Calculated properties

## NbN [Fm-3m, cubic], under uniaxial compression along [100], all other stress components relaxed
r2SCAN meta-GGA results
remark: in r2SCAN the structure is unstable, or nearly so, even before it's strained
bond distance r_Nb–N (bond stretched most by the load, compressive strain 0%): 2.206 Å
bond distance r_Nb–N (bond stretched most by the load, compressive strain 0.8%): 2.209 Å
bond distance r_Nb–N (bond stretched most by the load, compressive strain 2%): 2.214 Å
bond distance r_Nb–N (bond stretched most by the load, compressive strain 4%): 2.224 Å
bond distance r_Nb–N (bond stretched most by the load, compressive strain 6%): 2.233 Å
bond distance r_Nb–N (bond stretched most by the load, compressive strain 8%): 2.245 Å